Calculated properties

According to LDA, ordered Sr0.5Ca0.5O (space group R-3m, rhombohedral) has a B_0 of 115 GPa.

At the PBE0@PBE level, Na2In2S3 (space group C2/m, monoclinic) shows a calculated bandgap of 2.78 eV.

According to AM05, IrCo3 (space group R-3m, rhombohedral) (remark: doubtful: it includes the strain energy of another functional's geometry) has a ΔH_f of 0.12 eV atom⁻¹.

At the LDA level, ordered Sc2Se0.5Te2.5 (space group Cm, monoclinic) shows a volume of 26.2 Å³/atom.

According to PBEsol, RuCoNi (space group Cm, monoclinic) (under biaxial strain of +2.4% in the (100) plane) has a longest Ni–X distance (X = first-shell neighbor) of 2.642 angstrom and an out-of-plane strain ε_⊥ for the (100) orientation of -2.671 %.

At the r2SCAN level, GeC3O8 (space group C2, monoclinic) shows a minimum distance from C to its nearest neighbors of 1.362 angstrom and a longest C–X distance (X = first-shell neighbor) of 1.463 angstrom.

At the MACE-MPA-0 (machine-learned potential) level, Bi2AlFeO6 (space group R3) (+3% uniaxial strain along [0001]) (remark: not the ground state) shows an E_strain of 5.197 meV atom⁻¹ and an applied uniaxial stress (σ > 0 for tension) of 4.367 GPa.

According to LDA, InGaO3 (space group R3c, rhombohedral) has an electron effective mass of 0.18 m_e.

According to EAM (force field), W4Cu3 (space group Fmm2, orthorhombic) (remark: doubtful: it relaxed to a cell whose proportions differ from the given one's by over 8%; without LO-TO splitting) has a maximum zone-center phonon frequency (no LO-TO splitting) of 240 cm⁻¹.

According to PBEsol, Cs4Fe2S5 (space group Cm, monoclinic) (remark: not the ground state) has a ΔH_f of -0.72 eV atom⁻¹.

At the PBE0@PBE level, SnHfO4 (space group Cmmm, orthorhombic) shows a calculated bandgap of 4.89 eV.

According to HSE06@PBE, Na2CdSnSe4 (space group I-42m, tetragonal) has a calculated bandgap of 2.22 eV.